Calculated properties

Pb3Hf2O7 in I4/mmm by MGGAC → electron effective mass m* 0.41 mₑ
monoclinic ordered Ni5Sn0.5Ge0.5 in C2/m by r²SCAN-L (remark: doubtful: the cells may be in different spin or electronic states, so their differences needn't come from the stated change) → magnetic moment 0.21 Bohr magnetons per atom
monoclinic rubidium lanthanum scandium sulfide Rb2LaScS4 in P2/m by r²SCAN+D3(BJ)-ATM → mean atomic volume 27.3 Å³ per atom
triclinic TaNbW2Mo8 intermetallic in P-1 by MACE-MPA-0 (machine-learned potential) → lowest optical phonon frequency at Γ (imaginary shown as negative) 122.1 1/cm
MgBiSbF12 in P1 by HSE12 → calculated VBM–CBM gap 5.58 eV
hexagonal YHBr2 in P6_3/mmc, +2.4% biaxial strain in the (0001) plane by r²SCAN+D3(BJ) → total energy per atom referenced to zero strain 9.258 meV atom⁻¹, average in-plane normal stress (+ tensile, − compressive) 2.676 GPa
hexagonal rubidium zinc phosphide RbZnP in P-6m2 by PET-OMat-S (machine-learned potential) (remark: without LO-TO splitting) → maximum zone-center phonon frequency (no LO-TO splitting) 298 1/cm
rhombohedral yttrium tungsten nitride YWN3 in R3c, -2% uniaxial strain along [11-20] by DFT-r2SCAN → lowest optical phonon frequency at Γ (imaginary shown as negative) 106.4 1/cm, average high-frequency dielectric constant 10.79, orientationally averaged refractive index in the long-wavelength limit 3.284